Computed values

orthorhombic Cu₅Au₃Te (#63) | r2SCAN meta-GGA | formation energy: -0.04 eV per atom
Zr2RuPd2Pb2 (I4/mmm) | r2SCAN meta-GGA | formation energy: -0.50 eV per atom